Simulation summary

crystal; space group; case; functional; remark; surface formation energy [J/m2]
(0 0 1) Nb6Mo5Al surface; No. 71; 20.3 Å thick; optPBE-vdW; doubtful: it includes the strain energy of another functional's geometry; 2.71
(10-10) SrCa2MgAu4 surface; No. 166; 4.3 Å thick; r2SCAN+D3(BJ)-ATM; doubtful: it includes the strain energy of another functional's geometry; 0.85
MnFe3Co2; Cmmm; (010) surface, 17.9 Å film; MEAM (force field); -; 2.23
(0 1 0) Y4SnTe4 surface; No. 12; 4.3 Å thick; SCAN+rVV10; doubtful: it includes the strain energy of another functional's geometry; 0.77
(10-10) SrRh2 surface; No. 194; 4.7 Å thick; MACE-MPA-0 (machine-learned potential); -; 1.01
Mg2SeTe; R3m; (11-20) surface, 10.9 Å film; r²SCAN; -; 0.41
(1 1 0) TaNb10 surface; No. 12; 9.6 Å thick; HSE12s; doubtful: it includes the strain energy of another functional's geometry; 2.57
(0 1 0) CdTe surface; No. 61; 18.4 Å thick; HISS+SOC; doubtful: it includes the strain energy of another functional's geometry; 0.18
(0 0 1) Ta2Pt surface; No. 139; 12.7 Å thick; r²SCAN; -; 3.45
(1 1 0) Ir3PtAl4 surface; No. 123; 8.2 Å thick; r2SCAN+SOC; doubtful: it includes the strain energy of another functional's geometry; 2.16
(0001) TaAlSi surface; No. 153; 9.0 Å thick; HSE06; doubtful: it includes the strain energy of another functional's geometry; 2.22
(1 0 0) In3SbTe2 surface; No. 71; 4.3 Å thick; r²SCAN; -; 0.32
FeCo8Ni3; P-31m; (10-10) surface, 11.1 Å film; HSE06; doubtful: it includes the strain energy of another functional's geometry; 1.74
(0 0 1) Ti4NbCN4 surface; No. 139; 10.6 Å thick; PBEsol; -; 1.61
(1 0 1) Nb2WSi2 surface; No. 127; 9.3 Å thick; HSE06; doubtful: it includes the strain energy of another functional's geometry; 2.63
(1 0 0) CaAg2GeS4 surface; No. 23; 16.9 Å thick; PBEsol; -; 0.25
(11-20) Nb4GeC2Sb surface; No. 187; 4.9 Å thick; PET-OMAD-S (machine-learned potential); -; 2.17
(0001) Au6GeBi2 surface; No. 164; 5.8 Å thick; LDA; doubtful: it includes the strain energy of another functional's geometry; 0.84
TaNbNi; Fddd; (100) surface, 6.3 Å film; MACE-MPA-0 (machine-learned potential); -; 2.16
Ti4Ru5Ga; P4/mmm; (110) surface, 6.5 Å film; HSE12s; doubtful: it includes the strain energy of another functional's geometry; 3.00
(1 1 0) Y4N2STe2 surface; No. 12; 11.1 Å thick; HSE06; -; 0.72
(11-20) Co2NiAl4 surface; No. 160; 4.1 Å thick; r²SCAN; -; 1.74
CoPd3; I4/mmm; (100) surface, 7.6 Å film; r²SCAN; doubtful: it includes the strain energy of another functional's geometry; 1.59
(1 1 0) Ru2AuAl3 surface; No. 123; 10.9 Å thick; MS0; doubtful: it includes the strain energy of another functional's geometry; 2.02